DFT results

α-cristobalite SiO2(101) with 4.9 single silanols per nm², C atom (in a molecule with no bond to the surface; bonded to 2 H and 2 C; one of 2 alike) of intact adsorbed trimethyl(pyrrolidino)silane, coverage 0.61 per nm² by PBEsol ΔSCF on r2SCAN+rVV10 geometries (remark: its lab check passed, but had no case like this) => carbon 1s ionisation energy referred to the adsorbate-free surface's vacuum level after calibration against a single measured line 290.41 eV
monoclinic HfO2(-111) hydroxylated to 2.3 bridged and 2.3 terminal OH groups/nm², C atom (in C3H7Cl2Si; bonded to 2 H, C and Si) of reacted Si(nPr)Cl3 (split into C3H7Cl2Si (on Hf and O) and Cl (on Hf)), adsorbed at an areal density of 0.76/nm² by HSE06 ΔSCF on r2SCAN+rVV10 geometries (remark: its lab check passed, but had no case like this; other products may be lower) => carbon 1s ionisation energy referred to the adsorbate-free surface's vacuum level after calibration against a single measured line 289.34 eV
bare Ir(111), C atom (bonded to H and 2 C, and to 2 Ir of the surface; C-C 1.45 to 1.48 Å, C-surface Ir 2.14 to 2.34 Å) of intact adsorbed CoCp2, coverage 0.98 per nm² by PBEsol ΔSCF on r2SCAN+rVV10 geometries (remark: its lab check passed, but had no case like this; partly dissociated, with a bond stretched by over 18%) => carbon 1s electron binding energy below the Fermi level after calibration against a single experimental peak 284.88 eV
amorphous Al2O3 with 7.2 OH groups/nm², C atom (bonded to 3 H and C; one of 3 alike) of intact adsorbed AlEt3, adsorbed at an areal density of 0.90/nm² by PBEsol ΔSCF on r2SCAN+rVV10 geometries (remark: its lab check passed, but had no case like this; one small patch, and a learned potential made the glass; the surface is metastable, as it has a lower form) => carbon 1s ionisation energy referred to the adsorbate-free surface's vacuum level after calibration against a single measured line 288.97 eV